HSE06 run on hafnium zirconate (Pc, #7), (Al_{Zr}–W_{Hf}) defect complex, polar orthorhombic phase, Hf and Zr in alternate (001) planes, charge -3, spin 1, about C1 symmetry, nucleus: Zr with 7 O at 2.06 to 2.45 Å and 1 W at 2.77 Å, 2.77 Å from the atom with the most spin (remark: not checked against measurements) finished: ⁹¹Zr quadrupole coupling constant CQ = 32.3 MHz, quadrupolar asymmetry parameter ηQ = 0.87
r2SCAN on HSE06 geometries run on monoclinic ZrO2 (P21/c), C on O's site next to Cl on O's site, charge 0, spin 1/2, on the O site with 4 Zr at a mean 2.21 Å and the O site with 3 Zr at a mean 2.09 Å, about C1 symmetry, nucleus: Zr with 6 O at 2.09 to 2.23 Å, 1 C at 2.27 Å and 1 Cl at 3.24 Å, 2.27 Å from the atom with the most spin (remark: this charge is never the stable one) finished: ⁹¹Zr quadrupole coupling constant CQ = 25.7 MHz, integrated spin magnetization in the atom's Voronoi volume = 0.003 electrons
r2SCAN on HSE06 geometries run on zirconium(IV) silicate (I4_1/amd, #141), (N_{O}–V_{O}) defect complex, charge 0, spin 1/2, about Cs symmetry, nucleus: Zr with 6 O at 2.07 to 2.27 Å and 1 N at 2.12 Å, 3.06 Å from the atom with the most spin (remark: this charge is never the stable one) finished: ⁹¹Zr quadrupole coupling constant CQ = -42.5 MHz, integrated spin magnetization in the atom's Voronoi volume = 0.044 electrons